Computed values

formula  symmetry  system  functional  result
TiFe2Pt3  Pmmm  -  r2SCAN meta-GGA  resistivity–mean free path product along the worst axis 23.3 ×10⁻¹⁶ Ω m²; current spin polarization 16 %
SrSbAs  P2<sub>1</sub>/m  121Sb Mössbauer parameters  r2SCAN+rVV10  antimony isomer shift referenced to InSb -1.21 mm/s; quadrupolar coupling constant at the Sb nucleus 17.35 mm/s; V<sub>zz</sub>(Sb) -39.6 ×10²¹ V/m²; Sb quadrupolar asymmetry parameter η<sub>Q</sub> 0.12